Q: What does r²SCANh give for Be2 N2 Zn1 in I4/mmm?
A: The static dielectric constant is 8.0.

Task: estimate the DFT (r2SCAN) result for As1 Li1 O4 Sr1 in P31c.
Answer: static dielectric constant 7.6

Task: estimate the r²SCAN+U, with HSE06's ε∞ result for Cr2Ti3GeO11 in P-1.
Answer: static dielectric constant 26.4

Q: What does DFT (r2SCAN) give for Al14 N15 Sc1 in Cmc2_1?
A: The static dielectric constant is 8.8.

Q: What does r²SCAN+rVV10 give for Bi3 Li1 S5 in C2/m?
A: The static dielectric constant is 108.2.

Task: estimate the r²SCAN+U, with HSE06's ε∞ result for Cr1 O12 Sr4 V3 in Cmmm.
Answer: static dielectric constant 71.5

Task: estimate the HSE06+D3 result for As1 I1 Te1 in R3m.
Answer: static dielectric constant 37.7

Task: estimate the r²SCANh result for LiNbMoO6 in R3.
Answer: static dielectric constant 19.2

Q: What does DFT (r2SCAN) give for Al2TiO5 in Pnma?
A: The static dielectric constant is 25.8.

Task: estimate the DFT (r2SCAN) result for Ge3SiS8 in I-4.
Answer: static dielectric constant 6.0

Task: estimate the r²SCANh result for ordered Ge0.875Si0.125 in P-43m.
Answer: static dielectric constant 14.4

Q: What does hybrid DFT (HSE06) give for Al10 Cs2 Ge9 Hf1 O40 Tl8 in P1?
A: The static dielectric constant is 12.8.

Q: What does r²SCANh give for K2 O7 W2 in P2_1/c?
A: The static dielectric constant is 16.2.

In experiments on Ba1 C1 O3 (witherite, Pnma), the static permittivity is 8.53 (at 1 MHz).
Q: What does hybrid DFT (HSE06) give for Ba1 C1 O3 in R3m?
A: The static dielectric constant is 8.4.

Task: estimate the r²SCANh result for Zn2Ti3O8 in C2/m.
Answer: static dielectric constant 55.0

Task: estimate the r²SCANh result for La1 Nb3 O6 in P6_322.
Answer: static dielectric constant 13.5

Q: What does PBE0 give for Mg2 O8 Ti3 in P-1?
A: The static dielectric constant is 35.3.

Q: What does DFT (r2SCAN) give for Ba1 O4 Zn3 in Cmc2_1?
A: The static dielectric constant is 12.9.

Task: estimate the DFT (r2SCAN) result for double perovskite Ba2ScTaO6 in Fm-3m.
Answer: static dielectric constant 38.4

Task: estimate the r²SCAN+U result for Cu3 Ge1 Li5 O12 Ti3 in P-1.
Answer: static dielectric constant 19.3

Q: What does HSE06+D3 give for B1 F1 S1 in P6_3mc?
A: The static dielectric constant is 4.9.

Task: estimate the r²SCAN+rVV10 result for In1 P1 Si2 in Pmn2_1.
Answer: static dielectric constant 12.4

Task: estimate the DFT (r2SCAN) result for Al7 O23 P5 in C2.
Answer: static dielectric constant 4.7

Task: estimate the DFT (r2SCAN) result for Sr2HfO4 in P42/ncm.
Answer: static dielectric constant 20.1

Measurements on VO2 (P21/c) find a static permittivity of 30 (monoclinic, low-temperature insulating phase, approximate).
Q: What does r²SCAN+U, with PBEsol+U's ε∞ give for monoclinic VO2 in P2_1/c?
A: The static dielectric constant is 221.9.

Q: What does DFT (r2SCAN) give for ZnSiO3 ilmenite?
A: The static dielectric constant is 12.5.

Task: estimate the r²SCAN+U, with HSE06's ε∞ result for La2Cu2O5 in Pbam.
Answer: static dielectric constant 26.0

Task: estimate the DFT-PBEsol result for Sc4TaNb3O16 in Pmm2.
Answer: static dielectric constant 74.0

Q: What does DFT (r2SCAN) give for O7 Y2 Zr2 in Fd-3m?
A: The static dielectric constant is 40.2.

Q: What does DFT (r2SCAN) give for Ge1 Hf2 O8 Ti1 in I-4?
A: The static dielectric constant is 21.3.

Task: estimate the PBEsol+U result for Ge1 Mn5 O18 Ti3 in Cm.
Answer: static dielectric constant 25.9

Task: estimate the DFT (r2SCAN) result for CaHf(BO3)2 in R-3.
Answer: static dielectric constant 10.7